First-principles data

oxidative addition Ni(PF3)3(g) + HCl(g) → NiHCl(PF3)3(g) / ωB97X-D3(BJ) / activation entropy ΔS‡ at 298 K and 1 bar for the singlet pathway from isolated reactants -145.7 J/(mol K) / ΔZPE‡ (singlet, relative to separated reactants) 2.2 kJ mol⁻¹